DFT results

Task: estimate the r²SCAN+rVV10 result for C6H4Ag2N8 (space group Pna21).
Answer: pressure derivative of the band gap -83.7 meV/GPa, calculated volume deformation potential of the band gap a_V 1.91 eV, calculated dE_g^dir/d ln V 2.14 eV and K 22.8 GPa

Task: estimate the DFT-r2SCAN result for Pb2EuSbO6 (space group R-3).
Answer: average volume per atom 15 Å^3/atom